Zn2Mg2S3Te (Amm2) was studied in optB86b-vdW, where its hole mass (harmonic mean over directions) equals 0.418 m_e. Within vdW-DF-cx, SnAgNaMgS4 (I-4) (remark: doubtful) is found to have a hole mass (harmonic mean over directions) of 0.784 m_e. Al2Cs2P2S (C2/m) was studied in r2SCAN meta-GGA, where its hole mass (harmonic mean over directions) equals 0.673 m_e. the zinc aluminum selenide Zn3Al2Se6 (R3) was studied in r2SCAN+D4, where its hole mass (harmonic mean over directions) equals 0.905 m_e. MgCdHgTe3 (Cm) was studied in DFT (PBEsol), where its hole mass (harmonic mean over directions) equals 0.166 m_e, its shear modulus (Hill average) equals 13.07 GPa, its Young's modulus (Hill average) equals 35.31 GPa, its Poisson's ratio (Hill average) equals 0.351 and its longitudinal speed of sound in a polycrystal equals 3.115 km/s. AlSb3Nb4O16 (P1) was studied in r2SCAN+D3(BJ) (remark: doubtful), where its hole mass (harmonic mean over directions) equals 3.399 m_e. Within TASK, the barium strontium calcium telluride BaSr2CaTe4 (Cmmm) is found to have a hole mass (harmonic mean over directions) of 0.444 m_e. InGeBiS (P3m1) was studied in PBEsol+D3(BJ), where its hole mass (harmonic mean over directions) equals 0.226 m_e. Ag2Ba2SeTeCl2 (P4mm) was studied in SCAN, where its hole mass (harmonic mean over directions) equals 0.621 m_e. TiSi3C4 (R3m) was studied in r2SCAN+rVV10, where its hole mass (harmonic mean over directions) equals 0.699 m_e. LaSeF (R-3m) was studied in r2SCAN meta-GGA, where its hole mass (harmonic mean over directions) equals 0.768 m_e. Sc3Bi2AgSe8 (R3m) was studied in r2SCAN+D3(BJ)-ATM+SOC, where its hole mass (harmonic mean over directions) equals 0.493 m_e. Within WC, CuLiNaPS4 (I-4) (remark: doubtful: it relaxed to a cell whose proportions differ from the given one's by over 8%) is found to have a hole mass (harmonic mean over directions) of 1.375 m_e and a highest zone-centre vibration of the computed cell of 519.0 cm⁻¹. cubic perovskite CsHgF3 (Pm-3m) (-1.2% biaxial strain in the (111) plane) was studied in PBEsol+D3(BJ) (remark: doubtful), where its hole mass (harmonic mean over directions) equals 0.761 m_e. Within DFT (PBEsol), TaLuN2O (Ima2) is found to have a hole mass (harmonic mean over directions) of 1.417 m_e, a shear modulus (Hill average) of 109.0 GPa, a Young's modulus (Hill average) of 282.5 GPa, a Poisson's ratio (Hill average) of 0.295 and a longitudinal speed of sound in a polycrystal of 5.825 km/s. Y2C3N6 (C2/m) was studied in optB88-vdW (remark: doubtful), where its hole mass (harmonic mean over directions) equals 1.489 m_e. the potassium niobium selenide KNbSe3 (R-3) was studied in r2SCAN meta-GGA (remark: doubtful), where its hole mass (harmonic mean over directions) equals 0.566 m_e. Within r2SCAN meta-GGA, the sodium thallium indium oxide Na3Tl2InO6 (C2/m) is found to have a hole mass (harmonic mean over directions) of 1.322 m_e. Within r2SCAN+D3(BJ), WMoS2Se2 (P-6m2) is found to have a hole mass (harmonic mean over directions) of 0.756 m_e. Within DFT (PBEsol), the rubidium potassium gold phosphide RbK4AuP2 (R-3m) (remark: doubtful) is found to have a hole mass (harmonic mean over directions) of 1.535 m_e. the potassium niobium oxide K3NbO4 (I4/mmm) was studied in DFT (PBEsol) (remark: doubtful), where its hole mass (harmonic mean over directions) equals 0.609 m_e. the yttrium zinc tin nitride Y2ZnSnN4 (Pm) was studied in TASK (remark: doubtful), where its hole mass (harmonic mean over directions) equals 0.377 m_e. Within DFT (PBEsol), SrBaAsSbO6 (Cm) (remark: doubtful) is found to have a hole mass (harmonic mean over directions) of 0.802 m_e. Cd2ZnMgTe3Se (Cm) was studied in r2SCAN meta-GGA, where its hole mass (harmonic mean over directions) equals 0.298 m_e, its highest zone-centre vibration of the computed cell equals 289.1 cm⁻¹ and its energy of mixing from MgZnCd2Te4 and MgZnCd2Se4 in the Cm structure equals 12.61 meV/atom.